Simulation summary

Compound	Symmetry	System	Functional	Remark	Result
InAlO3	R32	-	HSE06+BSE	-	BSE refractive index at 589 nm 1.993
BaPO3	R3m, rhombohedral	-	DFT-PBEsol	doubtful: two programs disagree under PBEsol	calculated E_gap 1.13 eV
Mg2CdZnSe4	Cm	-	r2SCAN+D3(BJ)-ATM	-	harmonic average of the effective mass of holes over crystal directions 0.456 m0
beta-cristobalite SiO2	I-42d, tetragonal	(001) in-plane biaxial strain of +0.8%	DFT-HSE06	-	(001) out-of-plane strain -0.371 %
Ba2ZnGe	Fm-3m	on the lattice of Ba2ZnSn	SevenNet-0 (machine-learned potential)	-	min. optical phonon freq. at Γ (imag. as negative) 12.81 cm-1
Ga3RhIr2Mg3	P-62m, hexagonal	-	r2SCAN+SOC	-	atomic volume 15.5 A^3/atom
KInC2O6	R-3	-	SevenNet-0 (machine-learned potential)	-	G_Hill 19.21 GPa; polycrystalline Young's modulus (Hill) 49.85 GPa; C11 99.70 GPa; C12 32.17 GPa; C13 27.60 GPa; C33 38.49 GPa
GaB2P2Sb	P3m1	-	SevenNet-l3i5 (machine-learned potential)	-	G_Hill 54.98 GPa; polycrystalline Young's modulus (Hill) 136.6 GPa; C11 147.1 GPa; C12 46.97 GPa; C13 47.41 GPa; C33 232.6 GPa
TaNi6Tl	P4/mmm	-	DFT-PBEsol	-	calculated E_gap 0.00 eV
CsLi2Cl3	Immm, orthorhombic	with the lattice vectors of Li2TlCl3	DFT-HSE06	-	min. optical phonon freq. at Γ (imag. as negative) -50.62 cm-1
Zn3HgBeS5	R3m, rhombohedral	-	DFT-HSE06	-	calculated minimum direct band gap 2.030 eV; harmonic average of the effective mass of holes over crystal directions 0.594 m0
Ga3InP3Sb	P3m1, trigonal	-	MS1	-	atomic volume 23.9 A^3/atom